DFT results

elemental silicon (Si), complex formed by a H interstitial defect and substitutional In (H_{i}–In_{Si}), charge 0, C1 but nearly Cs symmetry, local vibrational mode: the 2nd highest of 2 by r2SCAN (remark: less sure, as it changed much in a smaller cell) => Δω_harm (²⁸Si→³⁰Si, one Si at 1.49 Å from defect H) -2.7 cm^-1
monoclinic HfO2 [P21/c], interstitial H next to interstitial O, charge -1, C1 symmetry, local vibrational mode: the highest of 3, mainly a stretch of O-H by r2SCAN => Δω_harm (H→D at the defect) -994.9 cm^-1, harmonic H/D frequency ratio with the defect's H replaced by D 1.375, ν_harm(¹⁸O) − ν_harm(¹⁶O) for isotopic substitution of the defect O -11.5 cm^-1
4H-SiC [P63mc], interstitial C next to interstitial O, 4H polytype, charge +1, Cs symmetry, local vibrational mode: the 3rd highest of 4 by r2SCAN => harmonic isotope shift ν(¹³C) − ν(¹²C) for substitution of the defect C atom -5.2 cm^-1, ν_harm(¹⁸O) − ν_harm(¹⁶O) for isotopic substitution of the defect O -37.0 cm^-1